Calculated properties

r²SCAN run on NaCaP (#129) finished: enthalpy of formation = -0.96 eV/atom